Computed values

Formula	Space group	System	Method	Remark	Result
InGaZnO4 (amorphous, 6.9 surface OH per nm²)	-	surface O atom (bonded to 2 Zn, and to Hf of the adsorbate; accepting an H bond from O; 1.7 Å below the adsorbate-free surface's top heavy atom) beside the adsorbed product of the step O-H* + O-Hf(NMe2)3* → (O)2Hf(NMe2)2* + HNMe2 (earlier: Hf(NMe2)4 binds at O-H and loses NMe2 as HNMe2), surface coverage 0.86 nm⁻²	r2SCAN+rVV10	one small patch, and a learned potential made the glass; the surface is metastable, as it has a lower form; the product may have lower forms	shortest O-Zn bond distance 1.97 Å; largest bonded O–Zn distance 2.00 Å; O–Hf(ads) bond length 2.03 Å; H···A contact length of the accepted hydrogen bond (D = O) 2.06 Å
β-Ga2O3	C2/m, monoclinic	hafnium substituting for gallium, defect with net charge +1 on a six-coordinate (octahedral) Ga site	HSE06 (partly with r2SCAN force constants) + T-matrix	not checked against measurements; the defect's scattering is probably a little low; a charged defect's resonance can depend on the cell's size	lowest resonant phonon-scattering frequency, sharp or broad, from the scattering phase shifts 2.5 THz